Benchmark for K2PdO2 (Immm)

### Density
| source | value | notes |
|---|---|---|
| GGA-PBEsol | 4.278 g/cm³ | calculated |
| r2SCAN meta-GGA | 4.47 g/cm³ | calculated |
| GGA-PBE | 4.26 g/cm³ | calculated |
| r²SCAN+rVV10 | 4.56 g/cm³ | calculated |
| HSE06 hybrid DFT | 4.42 g/cm³ | calculated |
| experiment | 4.436 g/cm³ | X-ray density, X-ray diffraction |
| experiment | 4.44 g/cm³ | X-ray density, X-ray diffraction |